First-principles data

Zn12Cu5Y2 in R-3m was studied in r2SCAN meta-GGA, where its permittivity at 633 nm (ε1) equals -11 and its permittivity at 633 nm (ε2) equals 10. Within r2SCAN meta-GGA, LaCu2AsN in Cmcm is found to have a permittivity at 633 nm (ε1) of 9.2 and a permittivity at 633 nm (ε2) of 8.8.